rutile-type ZrO2 (space group P42/mnm), under 4 GPa
functional: DFT-PBEsol
lowest optical phonon at the zone centre (negative if imaginary): 88.24 cm⁻¹
mean lattice thermal conductivity at 300 K: 17.75 W/(m K)
lattice thermal conductivity across the c axis at 300 K: 15.78 W/(m K)
lattice thermal conductivity along the c axis at 300 K: 21.67 W/(m K)
mean lattice thermal conductivity at 300 K with a single isotope of each element: 17.98 W/(m K)
lab value: ZrO2 (fluorite, Fm-3m) at ambient pressure: thermal conductivity = 2.1 W/(m K); ZrO2 (phase not stated) at ambient pressure: thermal conductivity = 2 W/(m K) (ceramic, stabilised)

tetragonal NaIn3P2Se2 (space group P-4m2)
functional: DFT-r2SCAN
lowest optical phonon at the zone centre (negative if imaginary): 38.83 cm⁻¹

Hg4MgSe2Te3 (space group Imm2)
functional: PET-OMat-S (machine-learned potential)
lowest optical phonon at the zone centre (negative if imaginary): 20.91 cm⁻¹

hexagonal ordered Ti2Ga0.5In0.5 (space group P-6m2)
functional: DFT-PBEsol
lowest optical phonon at the zone centre (negative if imaginary): 68.03 cm⁻¹

orthorhombic GeS
functional: DFT (LDA)
remark: doubtful: it relaxed to a cell whose proportions differ from the given one's by over 8%
lowest optical phonon at the zone centre (negative if imaginary): 55.58 cm⁻¹

rhombohedral In2CO (space group R-3m)
functional: MACE-MPA-0 (machine-learned potential)
lowest optical phonon at the zone centre (negative if imaginary): 36.34 cm⁻¹

cubic BaCaAuBi (space group F-43m)
functional: DFT-PBEsol
lowest optical phonon at the zone centre (negative if imaginary): 36.84 cm⁻¹
birefringence (extraordinary less ordinary index): 0.000

trigonal LaAgZnSb2 (space group P3m1)
functional: DFT-PBEsol
lowest optical phonon at the zone centre (negative if imaginary): 41.06 cm⁻¹

trigonal BaPdPO6 (space group P312)
functional: SevenNet-0 (machine-learned potential)
lowest optical phonon at the zone centre (negative if imaginary): 94.05 cm⁻¹

rhombohedral Nb2AlC (space group R-3m)
functional: PET-MAD-S 1.6 (machine-learned potential)
lowest optical phonon at the zone centre (negative if imaginary): 174.2 cm⁻¹

Sc2S2Se (space group Immm)
functional: rev-vdW-DF2
lowest optical phonon at the zone centre (negative if imaginary): 69.54 cm⁻¹

orthorhombic TiAgB (space group Cmcm), (100) biaxial strain, ε = -1.2%
functional: DFT-PBEsol
lowest optical phonon at the zone centre (negative if imaginary): 154.1 cm⁻¹

Mg3Cd3Se2Te4 (space group P3m1), +0.5% biaxial strain in the (0001) plane
functional: DFT-r2SCAN
lowest optical phonon at the zone centre (negative if imaginary): 21.01 cm⁻¹
mean electronic relative permittivity: 5.852
long-wavelength refractive index (mean over directions): 2.419

CaAuGe (space group P-6m2), on the lattice of BaAuGe
functional: PET-OMat-S (machine-learned potential)
lowest optical phonon at the zone centre (negative if imaginary): 25.86 cm⁻¹

orthorhombic MgVO3 (space group Cmcm), (100) biaxial strain, ε = +1.6%
functional: DFT-HSE06
lowest optical phonon at the zone centre (negative if imaginary): 111.8 cm⁻¹

orthorhombic CsMgZn3Sb3 (space group Pmm2), with the lattice vectors of CsMgZn3As3
functional: DFT-PBEsol
lowest optical phonon at the zone centre (negative if imaginary): -44.30 cm⁻¹